Computed values

compound; symmetry; case; functional; remark; isotropic component of the ¹⁷⁷Hf hyperfine tensor [MHz]; axial part (A∥ − A_iso)/2 of the ¹⁷⁷Hf hyperfine tensor [MHz]
ordered Hf0.5Zr0.5O2; Pc, no. 7; Ta_Hf-Y_Zr complex, polar orthorhombic phase, Hf and Zr in alternate (001) planes, charge +1, spin 1/2, about C1 symmetry, nucleus: Hf with 7 O at 2.09 to 2.26 Å, 2.11 Å from the atom with the most spin; r²SCAN on HSE06 geometries; "a lower, rearranged state exists; the isotropic part lacks core polarization"; -18.3; -0.55
HfO2; Pca21; F on O's site next to Sc on Hf's site, charge -1, spin 1/2, on the O site with 3 Hf at a mean 2.10 Å, about C1 symmetry, nucleus: Hf with 7 O at 2.04 to 2.26 Å, 3.25 Å from the atom with the most spin; DD-PBE0 on HSE06 geometries; "hardly checked against measurements for such a metal; this charge is never the stable one; the electron may be partly the host's own; the orbital term is left out, and may be large; the isotropic part lacks core polarization"; 0.69; 8.45